Computed values

According to harmonic transition-state theory on RPBE//rev-vdW-DF2, the reaction SiH4* → SiH3* + H* on Ru(0001) precovered with 6.9 Cl per nm² (1.02 nm² cell) (remark: it may split as it lands) has a log10 of the forward rate constant in s⁻¹ at 200 °C of 9.9, a log10 of the forward rate constant in s⁻¹ at 300 °C of 10.5 and a log10 of the forward rate constant in s⁻¹ at 400 °C of 10.9.
According to harmonic transition-state theory on rev-vdW-DF2, the reaction CH2CC(O)O* + O* → CHCC(O)O* + OH* on Ir(100) (remark: this method missed its lab check on barriers) has a log10 of the site-normalized forward rate constant in s⁻¹ at unit coverages, 200 °C of 2.3, a log10 of the site-normalized forward rate constant in s⁻¹ at unit coverages, 300 °C of 4.0, a log10 of the site-normalized forward rate constant in s⁻¹ at unit coverages, 400 °C of 5.2 and a log10(k_rev/s⁻¹) at 300 °C, per site at unit coverages of 2.0.
At the harmonic transition-state theory on optB88-vdW//rev-vdW-DF2 level, MoO₂Br₂* → MoOBr₂* + O* on Mo(321) already carrying 7.2 × 10¹⁴ CO/cm² (surface cell area 1.11 nm²) (remark: the same calculation in rev-vdW-DF2 missed its lab check on clean surfaces' barriers; the layer rearranges into a higher form than its reference, and a lower one may exist; it may split as it lands; may be too fast, as any rise to the separated fragments isn't counted) shows a log10 of the forward rate constant in s⁻¹ at 200 °C of 6.2, a log10 of the forward rate constant in s⁻¹ at 300 °C of 7.4 and a log10 of the forward rate constant in s⁻¹ at 400 °C of 8.3.
At the harmonic transition-state theory on RPBE//rev-vdW-DF2 level, cyclo[CCH(O)CH₂CH₂CCHCHCH₂]* + * → cyclo[CCH(O)CH₂CH₂CCHCHCH]* + H* over Rh(100) shows a log10 of the forward rate constant in s⁻¹ at 200 °C of 8.2, a log10 of the forward rate constant in s⁻¹ at 300 °C of 9.2, a log10 of the forward rate constant in s⁻¹ at 400 °C of 9.8 and a log10(k_rev/s⁻¹) at 300 °C, per site at unit coverages of 5.7.